According to DFT-HSE06, BaSrCl4 (R-3m) has a lattice constant a of 5.083 Å, a c lattice constant of 24.81 Å, a theoretical density of 3.292 g/cm^3, a mean nearest-neighbour distance of 3.059 Å and a minimum distance between any two atoms of 3.015 Å. According to DFT-r2SCAN, La2IrGe3 (P6/mmm) has a lattice constant a of 8.548 Å and a c lattice constant of 4.354 Å. According to DFT-PBEsol, P substituting for S (next to 2 Cu) in RbGd2CuS4 (Cmcm) (1 in 16) has a lattice constant a of 3.957 Å, a b-axis lattice constant of 13.70 Å, a c lattice constant of 13.65 Å, a doped-site bond distance d_avg, averaged over the 2 nearest neighbours of 2.270 Å and a per-atom volume change ΔV/V_0 of 0.455 %. At the DFT-r2SCAN level, TaNb₃N₄ (Pmm2) shows a lattice constant a of 2.966 Å, a b-axis lattice constant of 5.595 Å and a c lattice constant of 5.136 Å. According to DFT-r2SCAN, I_Br in rock-salt AgBr (1 in every 16 substituted) has a lattice constant a of 5.807 Å, a doped-site bond distance d_avg, averaged over the 6 nearest neighbours of 2.968 Å and a per-atom volume change ΔV/V_0 of 1.166 %. According to DFT-r2SCAN, Fe substituting for Mn in TaNbMoMn (P4mm) (1 in 8) has a lattice constant a of 3.140 Å, a c lattice constant of 6.277 Å, a doped-site bond distance d_avg, averaged over the 8 nearest neighbours of 2.693 Å and a per-atom volume change ΔV/V_0 of -0.070 %. At the DFT-r2SCAN level, Na substituting for Si in Co2AlSi2 (P-3m1) (8.33% Na) shows a lattice constant a of 3.922 Å, a c lattice constant of 4.639 Å, a doped-site bond distance d_avg, averaged over the 11 nearest neighbours of 2.672 Å and a per-atom volume change ΔV/V_0 of 2.694 %. At the DFT-r2SCAN level, In_Mo in MoP₂ (Cmc2₁) (x_In = 25%) shows a lattice constant a of 3.396 Å, a b-axis lattice constant of 11.29 Å, a c lattice constant of 5.049 Å, a doped-site bond distance d_avg, averaged over the 7 nearest neighbours of 2.821 Å and a per-atom volume change ΔV/V_0 of 9.160 %. At the DFT-r2SCAN level, Al substituting for Ga in AgGaO2 (Pna21) (1 in 8) shows a lattice constant a of 5.516 Å, a b-axis lattice constant of 7.133 Å, a c lattice constant of 5.493 Å, a doped-site bond distance d_avg, averaged over the 4 nearest neighbours of 1.764 Å and a per-atom volume change ΔV/V_0 of -0.880 %. At the DFT-r2SCAN level, Fr₂Na₃Br₅ (C2/m) shows a lattice constant a of 16.23 Å, a b-axis lattice constant of 4.707 Å and a c lattice constant of 11.53 Å. At the DFT-r2SCAN level, Y_Cr in C40 CrSi₂ (x_Y = 16.7%) shows a lattice constant a of 4.576 Å, a c lattice constant of 6.373 Å, a doped-site bond distance d_avg, averaged over the 10 nearest neighbours of 2.653 Å and a per-atom volume change ΔV/V_0 of 10.58 %. At the DFT-r2SCAN level, Mg₂CdHgSe₄ (P1) shows a lattice constant a of 4.293 Å, a b-axis lattice constant of 7.380 Å and a c lattice constant of 7.416 Å. At the DFT-PBEsol level, As_Te in HfSnS₂Te₂ (Imma) (1 in every 8 substituted) shows a lattice constant a of 7.647 Å, a b-axis lattice constant of 7.610 Å, a c lattice constant of 10.75 Å, a doped-site bond distance d_avg, averaged over the 3 nearest neighbours of 2.675 Å and a per-atom volume change ΔV/V_0 of -2.248 %. According to DFT-r2SCAN, Ru2NiAl2 (I4mm) has a lattice constant a of 2.955 Å, a c lattice constant of 14.64 Å, a theoretical density of 8.177 g/cm^3, a mean nearest-neighbour distance of 2.534 Å and a minimum distance between any two atoms of 2.499 Å. According to DFT-PBEsol, Zn_Ge in inverse Heusler Mn₂CoGe (F4̄3m) (1 in every 8 substituted) (remark: doubtful) has a lattice constant a of 5.647 Å, a doped-site bond distance d_avg, averaged over the 8 nearest neighbours of 2.469 Å and a per-atom volume change ΔV/V_0 of -0.006 %. At the DFT-r2SCAN level, Mg₂Sc₃Pd₃ (P6₃/mcm) shows a lattice constant a of 7.933 Å and a c lattice constant of 5.509 Å. At the DFT-r2SCAN level, Se substituting for As (site 1 of 2) in Al3PAs2 (P63mc) (1 in 16) shows a lattice constant a of 3.966 Å, a c lattice constant of 19.47 Å, a doped-site bond distance d_avg, averaged over the 4 nearest neighbours of 2.538 Å and a per-atom volume change ΔV/V_0 of 0.073 %. According to DFT-r2SCAN, In₄Ga₃PAs₆ (P1) has a lattice constant a of 4.159 Å, a b-axis lattice constant of 7.206 Å and a c lattice constant of 12.51 Å. Measurements on Ti2Rh (I4/mmm) find a = 3.078, c = 9.882 Å (MoSi2 type). According to DFT-r2SCAN, Ti₂Rh (I4/mmm) has a lattice constant a of 3.050 Å and a c lattice constant of 9.807 Å. At the DFT-HSE06 level, Tl₂ZrCl₄Br₂ (C2/m) shows a lattice constant a of 13.29 Å, a b-axis lattice constant of 7.251 Å and a c lattice constant of 7.607 Å. At the DFT-HSE06 level, Co_Ca in scheelite-type CaMoO₄ (x_Co = 25%) shows a lattice constant a of 5.228 Å, a c lattice constant of 11.34 Å, a doped-site bond distance d_avg, averaged over the 8 nearest neighbours of 2.468 Å and a per-atom volume change ΔV/V_0 of -1.678 %. At the DFT-r2SCAN level, Cd₄MnSe₄Te (I4̄) shows a lattice constant a of 9.743 Å and a c lattice constant of 6.156 Å. At the DFT-r2SCAN level, RuPt (P6̄m2) shows a lattice constant a of 2.756 Å and a c lattice constant of 4.399 Å. At the DFT-r2SCAN level, S_I (site 1 of 2) in RbKPb₂I₆ (R3) (1 in every 18 substituted) shows a lattice constant a of 8.634 Å, a c lattice constant of 21.74 Å, a doped-site bond distance d_avg, averaged over the 4 nearest neighbours of 3.012 Å and a per-atom volume change ΔV/V_0 of -2.775 %.